beta-BiF₃ by r2SCAN shifted to the HSE06 gap with spin–orbit coupling → refractive index n along [100] at λ = 589 nm 1.95, real part of the refractive index for E ∥ b at 589 nm 1.93, refractive index n in the crystallographic c direction at λ = 589 nm 1.89 [measured: BiF3 (cubic, Fm-3m): refractive index 1.74 (at 589 nm); BiF3 (phase not stated): refractive index 1.74 (at 589 nm)]
MnPd3Al2 (P4/mmm) by r2SCAN with spin–orbit coupling → magnetic anisotropy constant K -0.20 MJ/m³, MCA energy -0.11 meV per magnetic atom